Simulation summary

* open-framework Si (Si24) [Cmcm], +3% biaxial strain in the (100) plane, other dimensions held: GFN1-xTB (tight binding) (remark: doubtful) mean electron mass 0.40 m_e; vs experimental value: unstrained Si (phase not stated): electron mass = 0.19 m_e (smallest effective mass)
* TiSi₃C₄ [P4̄m2]: MACE-MPA-0 (machine-learned potential) volume 11.2 Å³/atom
* Rb₂SeBr₆ [Fm3̄m]: DFT (PBEsol) energy of formation -1.09 eV/atom
* Cu3Au-type Pt₃Mn: DFT (PBEsol) density 18.36 g/cm³, mean distance to the nearest neighbour 2.736 Å, lattice constant a 3.869 Å, mean distance from the Pt site to its 12 nearest neighbours 2.736 Å; vs experimental value: a = 3.89 Å (Cu3Au type, X-ray diffraction)
* ordered Sn₀.₂Ge₀.₈S₀.₂Te₀.₈ [R3m]: DFT (PBE) mean electron mass 0.23 m_e
* InY3Al2N6 [P3m1]: SevenNet-0 (machine-learned potential) lowest optical phonon at the zone centre (negative if imaginary) 47.45 cm⁻¹
* PbO, sheet: DFT-LDA mean electron mass 0.37 m_e
* α-SnO [P4/nmm], +1.6% biaxial strain in the (001) plane: PBE+D3(BJ) strain normal to the (001) plane -1.130 %
* AlBiO₃ [R3m], +1% equibiaxial strain in (0001): GLLB-SC (remark: doubtful) hole mass (harmonic mean over directions) 1.589 m_e
* ZrHgNSb [P3m1], lattice fixed to that of HgTiNSb: PBEsol+SOC (remark: doubtful) density of states within about 0.2 eV of the Fermi level 0.212 states/eV per atom
* ordered Rb₂K₀.₅Na₀.₅AuO [P4/mmm], -3% equibiaxial strain in (001): PBEsol+D3 volume 26.9 Å³/atom
* zinc-blende mercuric telluride, [110] axis strained uniaxially by +1.6%: Stillinger-Weber (force field) energy relative to the unstrained cell 1.080 meV/atom, uniaxial stress, positive in tension 0.617 GPa